PtNiCo (space group #107) | r²SCAN | DOS at the Fermi level (SOC included): 0.78 per eV per atom | E$_{coh}$ (SOC): 4.84 eV atom⁻¹